formula & space group & case & theory & result \\
\hline
Bi6Li5 & Immm & - & DFT (PBE) & mass density 7.73 g/cm^3; formation energy with respect to competing phases 19 meV atom⁻¹; E_coh per atom 2.44 eV atom⁻¹; Fermi-level density of states 0.38 per eV per atom \\
ordered Ge0.5Si0.5O2 & I-4 & - & DFT (r2SCAN) & theoretical VBM–CBM gap 5.59 eV \\
ZnP2S3 & P3 & - & r2SCAN+rVV10 with independent particles and HSE06's gap, at long wavelengths & Δn(ω→0) in the IPA 0.251; independent-particle refractive index in the long-wavelength limit 2.37 \\
Na2TlAlTe4 & I-42m & - & r2SCAN+rVV10 & ΔH_f -0.66 eV atom⁻¹ \\
Li2IrSi & F-43m & - & a sum over the Fermi surface (r2SCAN on HSE06's structure, without spin-orbit coupling) & (ρλ)_max (worst axis) 8.3 10⁻¹⁶ Ω m²; spin polarization of the current (negative for minority spin) 0.0 % \\
ScCl2 & P-3m1 & - & DFT (PBEsol) & mass density 2.78 g/cm^3; Fermi-level density of states 0.54 per eV per atom \\
Ir5NiHfSc & P4/mmm & element: Ni & DFT (r2SCAN) & average screening contribution to the Ni 2p3/2 shift -0.40 eV \\
YBiB2O6 & R32 & - & at 0 K, r2SCAN & largest clamped electro-optic coefficient 3.98 pm/V; constant-strain EO figure of merit n³r in the most favorable direction 30.2 pm/V; highest ratio of constant-strain n³r to relative permittivity along the field 2.15 pm/V \\
Th2As2O & P21/c & - & DFT (r2SCAN) & incompressibility 99 GPa \\
GaLu3O6 & R-3 & - & DFT (r2SCAN) & m_h* along the heaviest direction 3.75 mₑ; splitting between the top two valence bands at the VBM 0.21 eV; smallest splitting between the lowest and next conduction bands near the conduction band minimum 1.14 eV; smallest energy separation to the next band among states near the valence band maximum 0.00 eV; splitting between the spin-up and spin-down conduction band minima 0.00 eV; depth of the highest opposite-spin valence state below the valence band maximum 0.00 eV \\
Ba2IrH5 & I4mm & - & r2SCAN with spin-orbit coupling & r2SCAN spin splitting at the valence band maximum 44 meV; r2SCAN spin splitting at the conduction band minimum 2 meV; ΔE_valley (VBM, r2SCAN) 44 meV \\
AuAsTe4 & C2/m & - & DFT (PBEsol) & average volume per atom 26.3 Å³/atom \\
LiSiCN3 & P3m1 & - & DFT (r2SCAN) & electron band mass 0.63 mₑ \\
SnNaS2 & R-3m & - & DFT (r2SCAN) & magnetic moment per atom 0.00 μ_B/atom \\
ThK5P3 & C2/m & - & r2SCAN+rVV10 & mass density 2.75 g/cm^3; formation energy with respect to competing phases 33 meV atom⁻¹; E_coh per atom 3.06 eV atom⁻¹ \\
Ag3Li9Sb4 & P-43m & - & DFT (r2SCAN) & theoretical minimum vertical gap between the valence and conduction bands 1.05 eV \\